Simulation summary

At the HSE level, V_O in W(110)/a-HfO₂/W(110) (5.8 Å from the electrode's outer plane at interface 1, in the amorphous HfO2, at a site bonded to 4 Hf, 8.8×10¹³ per cm²) (remark: one site in one model) shows a charge state q(EF = EF,electrode) of 0.00 e and a shortest Hf···Hf distance across the vacancy site of 3.15 Å.

According to r²SCAN, interstitial hydrogen in a monoclinic HfO₂(010) stack between TiN(001) electrodes (10.4 Å from the electrode's outer plane at interface 2, in the monoclinic HfO2, 9.4×10¹³ per cm²) (remark: one site in one model) has a charge state q(EF = EF,electrode) of -1 e, a Bader electron transfer from the defect to the electrode of -0.44, a Bader charge of the H atom of -0.53 e and a H–Hf bond length, the shortest bond of the H atom of 1.98 Å.

At the HSE level, an O vacancy in a stack of monoclinic HfO₂(001) sandwiched between Ti₃AlC(001) electrodes (7.5 Å from the electrode's outer plane at interface 2, in the monoclinic HfO2, at a site bonded to 3 Hf, 7.5×10¹³ per cm²) (remark: one site in one model; includes a false magnetism of the electrode) shows a charge state q(EF = EF,electrode) of 0.00 e, a Bader electron transfer from the defect to the electrode of 0.00 and a shortest Hf···Hf distance across the vacancy site of 3.30 Å.

According to r²SCAN, Cl substituting for O in a stack of amorphous SiO₂ sandwiched between Mo(110) electrodes, with 1.8 nm⁻² of excess O (8.7 Å from the electrode's outer plane at interface 1, in the amorphous SiO2, at a site bonded to 2 Si, 8.9×10¹³ per cm²) (remark: one site in one model; the defect moves or rebonds away from this site; another charge is nearly as low) has a charge state q(EF = EF,electrode) of 0.00 e, a Bader electron transfer from the defect to the electrode of -0.03, a Bader charge of the Cl atom of -0.78 e and a Cl–Si bond length, the shortest bond of the Cl atom of 2.02 Å.

According to LAK, Al substituting for Hf in amorphous HfO₂ sandwiched between Pt(111) electrodes (9.0 Å from the electrode's outer plane at interface 2, in the amorphous HfO2, at a site bonded to 7 O, 9.9×10¹³ per cm²) (remark: one site in one model; the defect moves or rebonds away from this site; run without spin) has a charge state q(EF = EF,electrode) of -1 e, a Bader electron transfer from the defect to the electrode of -0.41 and a Bader charge of the Al atom of 2.58 e.

According to r²SCAN, N substituting for O in a stack of amorphous HfO₂ sandwiched between TaN(001) electrodes, with 4.8 nm⁻² of excess O (9.0 Å from the electrode's outer plane at interface 1, in the amorphous HfO2, at a site bonded to 3 Hf, 8.0×10¹³ per cm²) (remark: one site in one model) has a charge state q(EF = EF,electrode) of -1 e, a Bader electron transfer from the defect to the electrode of -0.43, a Bader charge of the N atom of -1.70 e and a N–Hf bond length, the shortest bond of the N atom of 2 Å.

According to HSE, V_O in Mo(110)/a-Al₂O₃/Mo(110) (7.3 Å from the electrode's outer plane at interface 2, in the amorphous Al2O3, at a site bonded to 3 Al, 8.9×10¹³ per cm²) (remark: one site in one model; another charge is nearly as low) has a charge state q(EF = EF,electrode) of 0.00 e, a Bader electron transfer from the defect to the electrode of -0.02 and a shortest Al···Al distance across the vacancy site of 2.62 Å.

At the LAK level, an O vacancy in a stack of amorphous Al2O3 between W(110) electrodes with 6.2 more O per nm² (9.5 Å from the electrode's outer plane at interface 2, in the amorphous Al2O3, at a site bonded to 3 Al, 8.8×10¹³ per cm²) (remark: one site in one model) shows a charge state q(EF = EF,electrode) of 0.00 e.

At the LAK level, interstitial H in a stack of orthorhombic Hf0.5Zr0.5O2 between TiN(111) electrodes with 5.6 more O per nm² (8.1 Å from the electrode's outer plane at interface 1, in the orthorhombic Hf0.5Zr0.5O2, 6.3×10¹³ per cm²) (remark: one site in one model; the oxide holds a little charge at the Fermi level) shows a charge state q(EF = EF,electrode) of -1 e.

At the HSE level, one Cl atom replacing O in a Mo(110)/m-HfO₂(010)/Mo(110) heterostructure enriched in O by 5.6 atoms/nm² (10.1 Å from the electrode's outer plane at interface 1, in the monoclinic HfO2, at a site bonded to 3 Hf, 9.4×10¹³ per cm²) (remark: one site in one model) shows a charge state q(EF = EF,electrode) of 1 e, a Bader electron transfer from the defect to the electrode of 0.37, a Cl–Hf bond length, the shortest bond of the Cl atom of 2.4 Å and a Bader charge of the Cl atom of -0.69 e.

At the HSE level, V_O in Pt(111)/a-ZrO₂/Pt(111) (5.9 Å from the electrode's outer plane at interface 1, in the amorphous ZrO2, at a site bonded to 3 Zr, 9.9×10¹³ per cm²) (remark: one site in one model; the defect moves or rebonds away from this site; includes another atom's leaving its site; only metastable here; run without spin) shows a charge state q(EF = EF,electrode) of 2 e, a Bader electron transfer from the defect to the electrode of 0.84 and a shortest Zr···Zr distance across the vacancy site of 3.57 Å.

According to HSE, O interstitial in a stack of amorphous Al₂O₃ between two TiN(001) electrodes (7.4 Å from the electrode's outer plane at interface 1, in the amorphous Al2O3, 8.6×10¹³ per cm²) (remark: one site in one model; includes another atom's leaving its site) has a charge state q(EF = EF,electrode) of -2 e, a Bader electron transfer from the defect to the electrode of -1.33, an O–Al bond length, the shortest bond of the O atom of 1.72 Å and a Bader charge of the O atom of -1.68 e.

According to r²SCAN, oxygen vacancy in TiN(001)/a-SiO₂/TiN(001) stack with 1.7 extra O atoms per nm² (8.3 Å from the electrode's outer plane at interface 2, in the amorphous SiO2, at a site bonded to 2 Si, 8.6×10¹³ per cm²) (remark: one site in one model) has a charge state q(EF = EF,electrode) of 0.00 e, a Bader electron transfer from the defect to the electrode of 0.00 and a shortest Si···Si distance across the vacancy site of 2.79 Å.

At the r²SCAN level, an O vacancy in a stack of amorphous SiO2 between Ru(0001) electrodes with 1.1 more O per nm² (8.3 Å from the electrode's outer plane at interface 1, in the amorphous SiO2, at a site bonded to 2 Si, 10.5×10¹³ per cm²) (remark: one site in one model) shows a charge state q(EF = EF,electrode) of 0.00 e, a Bader electron transfer from the defect to the electrode of 0.00 and a shortest Si···Si distance across the vacancy site of 2.35 Å.

According to HSE, La on Al's site in a stack of amorphous Al₂O₃ between TaN(001) electrodes with 4.8 more O per nm² (8.6 Å from the electrode's outer plane at interface 2, in the amorphous Al2O3, at a site bonded to 4 O, 8.0×10¹³ per cm²) (remark: one site in one model; the defect moves or rebonds away from this site) has a charge state q(EF = EF,electrode) of 0.00 e, a Bader electron transfer from the defect to the electrode of 0.02, a La–O bond length, the shortest bond of the La atom of 2.21 Å and a Bader charge of the La atom of 2.18 e.

At the r²SCAN level, interstitial H in a stack of amorphous HfO2 and amorphous SiO2 between TiN(001) electrodes with 1.7 more O per nm² (10.9 Å from the electrode's outer plane at interface 1 (with the amorphous HfO2) and 1.4 Å from the boundary between the oxides, in the amorphous HfO2, 8.6×10¹³ per cm²) (remark: one site in one model; the charge is unsure) shows a charge state q(EF = EF,electrode) of -1 e.